[PBE+D3(BJ)] ordered Ga0.5Al0.5As in No. 156: hole mass (harmonic mean over directions) = 0.170 m_e
[GLLB-SC] In2Ge2O7 in Fd-3m, +3.6% biaxial strain in the (001) plane (remark: doubtful): hole mass (harmonic mean over directions) = 1.205 m_e
[r²SCAN] YScIn2N4 in R-3m: hole mass (harmonic mean over directions) = 0.626 m_e
[LDA] LaY5O9 in Cm, +1.6% biaxial strain in the (001) plane, other dimensions held (remark: doubtful): hole mass (harmonic mean over directions) = 1.824 m_e
[PBE] CoSbS in P213, -1.5% uniaxial strain along [001], other dimensions held (remark: doubtful): hole mass (harmonic mean over directions) = 0.498 m_e
[r²SCAN] ordered YIn1.5Al0.5N3 in No. 8, on the lattice of Y2Sc3AlN6 (remark: doubtful): hole mass (harmonic mean over directions) = 0.369 m_e
[PBEsol] Tl3AsSe2S in Cm, +1.6% uniaxial strain along [001]: hole mass (harmonic mean over directions) = 0.456 m_e
[r²SCAN] Cs6OCl4 in No. 167, +2% uniaxial strain along [0001] (remark: doubtful): hole mass (harmonic mean over directions) = 6.619 m_e
[PBE] Sr2TiGeO6 in Fm-3m, on the lattice of Sr2HfGeO6 (remark: doubtful): hole mass (harmonic mean over directions) = 1.200 m_e
[BLYP] monoclinic zirconia in No. 14, +3% biaxial strain in the (001) plane (remark: doubtful): hole mass (harmonic mean over directions) = 2.622 m_e
[PBE+D3(BJ)] TiSn2S6 in P-3m1: hole mass (harmonic mean over directions) = 0.907 m_e
[PBEsol] HfO2 in Pca21, -2% biaxial strain in the (001) plane (remark: doubtful): hole mass (harmonic mean over directions) = 1.290 m_e, energy relative to the unstrained cell = 14.40 meV/atom